- reaction of Ta(CH3)3Cl2 with HI to form Ta(CH3)3ClI and HCl in the gas phase: transition-state theory with Eckart tunneling on PW6B95-D3(BJ)//ωB97X-D3(BJ) (remark: the same calculation in ωB97M-V missed its lab check on rates) log10 of the high-pressure-limit rate constant (cm³ molecule⁻¹ s⁻¹) at 100 °C -22.3, log10 of the high-pressure-limit rate constant (cm³ molecule⁻¹ s⁻¹) at 200 °C -20.4, log10 of the high-pressure-limit rate constant (cm³ molecule⁻¹ s⁻¹) at 300 °C -19.1, log10 of the high-pressure-limit rate constant (cm³ molecule⁻¹ s⁻¹) at 400 °C -18.2
- the gas-phase protolysis SiHCl2F + HF → SiCl2F2 + H2: transition-state theory with Eckart tunneling on PBE0-D3(BJ)//ωB97X-D3(BJ) (remark: the same calculation in ωB97M-V missed its lab check on rates) log10 of the high-pressure-limit rate constant (cm³ molecule⁻¹ s⁻¹) at 100 °C -31.0, log10 of the high-pressure-limit rate constant (cm³ molecule⁻¹ s⁻¹) at 200 °C -27.3, log10 of the high-pressure-limit rate constant (cm³ molecule⁻¹ s⁻¹) at 300 °C -24.9, log10 of the high-pressure-limit rate constant (cm³ molecule⁻¹ s⁻¹) at 400 °C -23.1
- the gas-phase protolysis RuOF4 + HCOOH → RuO(HCOO)F3 + HF: transition-state theory with Eckart tunneling on ωB97M-V//ωB97X-D3(BJ) (ωB97X-V for some structures) (remark: this method missed its lab check on rates; overstated, as the saddle lies below the reactants) log10 of the high-pressure-limit rate constant (cm³ molecule⁻¹ s⁻¹) at 100 °C -12.0, log10 of the high-pressure-limit rate constant (cm³ molecule⁻¹ s⁻¹) at 200 °C -12.5, log10 of the high-pressure-limit rate constant (cm³ molecule⁻¹ s⁻¹) at 300 °C -12.8, log10 of the high-pressure-limit rate constant (cm³ molecule⁻¹ s⁻¹) at 400 °C -12.9
- gas-phase reaction between WF6 and SiHCl yielding the insertion product W(SiHClF)F5: transition-state theory with Eckart tunneling on CCSD(T)//ωB97X-D3(BJ) (remark: the same calculation in ωB97M-V missed its lab check on rates; may be far slower at low pressure; its basis overbinds saddles with such heavy atoms, so the barrier is probably too low) log10 of the high-pressure-limit rate constant (cm³ molecule⁻¹ s⁻¹) at 100 °C -18.3, log10 of the high-pressure-limit rate constant (cm³ molecule⁻¹ s⁻¹) at 200 °C -17.3, log10 of the high-pressure-limit rate constant (cm³ molecule⁻¹ s⁻¹) at 300 °C -16.6, log10 of the high-pressure-limit rate constant (cm³ molecule⁻¹ s⁻¹) at 400 °C -16.1
- the gas-phase protolysis BBr(OCH3)2 + CH3OH → B(OCH3)3 + HBr: transition-state theory with Eckart tunneling on ωB97M-V//ωB97X-D3(BJ) (remark: this method missed its lab check on rates; overstated, as the saddle lies below the reactants) log10 of the high-pressure-limit rate constant (cm³ molecule⁻¹ s⁻¹) at 100 °C -15.7, log10 of the high-pressure-limit rate constant (cm³ molecule⁻¹ s⁻¹) at 200 °C -15.6, log10 of the high-pressure-limit rate constant (cm³ molecule⁻¹ s⁻¹) at 300 °C -15.5, log10 of the high-pressure-limit rate constant (cm³ molecule⁻¹ s⁻¹) at 400 °C -15.3
- gas-phase protolysis Pt(CH3)3Cp + HBr → Pt(CH3)3Br + CpH: transition-state theory with Eckart tunneling on PBE0-D3(BJ)//ωB97X-D3(BJ) (remark: the same calculation in ωB97M-V missed its lab check on rates) log10 of the high-pressure-limit rate constant (cm³ molecule⁻¹ s⁻¹) at 100 °C -22.6, log10 of the high-pressure-limit rate constant (cm³ molecule⁻¹ s⁻¹) at 200 °C -20.7, log10 of the high-pressure-limit rate constant (cm³ molecule⁻¹ s⁻¹) at 300 °C -19.4, log10 of the high-pressure-limit rate constant (cm³ molecule⁻¹ s⁻¹) at 400 °C -18.5
- gas-phase ligand exchange Rh(C2H4)2(acac) + SiH2Cl2 → Rh(C2H4)2Cl + SiH2ClOC(CH3)(CHC(CH3)(O)), acac: acetylacetonate: transition-state theory with Eckart tunneling on r²SCAN-D4//ωB97X-D3(BJ) (remark: not checked against measurements) log10 of the high-pressure-limit rate constant (cm³ molecule⁻¹ s⁻¹) at 100 °C -24.5, log10 of the high-pressure-limit rate constant (cm³ molecule⁻¹ s⁻¹) at 200 °C -22.5, log10 of the high-pressure-limit rate constant (cm³ molecule⁻¹ s⁻¹) at 300 °C -21.3, log10 of the high-pressure-limit rate constant (cm³ molecule⁻¹ s⁻¹) at 400 °C -20.3
- gas-phase abstraction Ti(N(CH3)2)2Cl2 + CH3 → Ti(CH3NCH2)(N(CH3)2)Cl2 + CH4: transition-state theory with Eckart tunneling on ωB97M-V//ωB97X-D3(BJ) (remark: not checked against measurements) log10 of the high-pressure-limit rate constant (cm³ molecule⁻¹ s⁻¹) at 100 °C -17.9, log10 of the high-pressure-limit rate constant (cm³ molecule⁻¹ s⁻¹) at 200 °C -17.0, log10 of the high-pressure-limit rate constant (cm³ molecule⁻¹ s⁻¹) at 300 °C -16.4, log10 of the high-pressure-limit rate constant (cm³ molecule⁻¹ s⁻¹) at 400 °C -15.9
- reaction Si(CH3)2(N(CH3)2)(OCH3)(g) + CH3OH(g) → Si(CH3)(N(CH3)2)(OCH3)2(g) + CH4(g): transition-state theory with Eckart tunneling on PBE0-D3(BJ)//ωB97X-D3(BJ) (remark: the same calculation in ωB97M-V missed its lab check on rates) log10 of the high-pressure-limit rate constant (cm³ molecule⁻¹ s⁻¹) at 100 °C -38.9, log10 of the high-pressure-limit rate constant (cm³ molecule⁻¹ s⁻¹) at 200 °C -34.0, log10 of the high-pressure-limit rate constant (cm³ molecule⁻¹ s⁻¹) at 300 °C -30.8, log10 of the high-pressure-limit rate constant (cm³ molecule⁻¹ s⁻¹) at 400 °C -28.5
- gas-phase reaction between SiH(CH3)3 and SiF2 yielding the insertion product CH3Si(CH3)2SiHF2: transition-state theory with Eckart tunneling on ωB97M-V//ωB97X-D3(BJ) (remark: this method missed its lab check on rates; may be far slower at low pressure) log10 of the high-pressure-limit rate constant (cm³ molecule⁻¹ s⁻¹) at 100 °C -28.7, log10 of the high-pressure-limit rate constant (cm³ molecule⁻¹ s⁻¹) at 200 °C -25.6, log10 of the high-pressure-limit rate constant (cm³ molecule⁻¹ s⁻¹) at 300 °C -23.6, log10 of the high-pressure-limit rate constant (cm³ molecule⁻¹ s⁻¹) at 400 °C -22.1
- the gas-phase oxidative addition Pt(CH3)2(cod) + HBr → PtH(CH3)2(cod)Br, cod: 1,5-cyclooctadiene: transition-state theory with Eckart tunneling on r²SCAN-D4//ωB97X-D3(BJ) (remark: the same calculation in ωB97M-V missed its lab check on rates; may be far slower at low pressure) log10 of the high-pressure-limit rate constant (cm³ molecule⁻¹ s⁻¹) at 100 °C -21.6, log10 of the high-pressure-limit rate constant (cm³ molecule⁻¹ s⁻¹) at 200 °C -19.9, log10 of the high-pressure-limit rate constant (cm³ molecule⁻¹ s⁻¹) at 300 °C -18.8, log10 of the high-pressure-limit rate constant (cm³ molecule⁻¹ s⁻¹) at 400 °C -18.0
- gas-phase oxidative addition Rh(acac)(cod) + N2H4 → Rh(acac)(NH2)2(cod), acac: acetylacetonate, cod: 1,5-cyclooctadiene: transition-state theory with Eckart tunneling on PW6B95-D3(BJ)//ωB97X-D3(BJ) (remark: the same calculation in ωB97M-V missed its lab check on rates; spin-contaminated; may be far slower at low pressure) log10 of the high-pressure-limit rate constant (cm³ molecule⁻¹ s⁻¹) at 100 °C -43.0, log10 of the high-pressure-limit rate constant (cm³ molecule⁻¹ s⁻¹) at 200 °C -37.0, log10 of the high-pressure-limit rate constant (cm³ molecule⁻¹ s⁻¹) at 300 °C -33.0, log10 of the high-pressure-limit rate constant (cm³ molecule⁻¹ s⁻¹) at 400 °C -30.2